Computed values

* TiNb2Si6 (C222): r2SCAN single-crystal elastic constant C44 126 GPa, single-crystal elastic constant C55 128 GPa, single-crystal elastic constant C66 150 GPa
* Ba9Ge4O (I4/m): r2SCAN O quadrupolar coupling constant C_Q (absolute value) 0.022 MHz, position of the highest-frequency peak in the oxygen NQR spectrum 0.007 MHz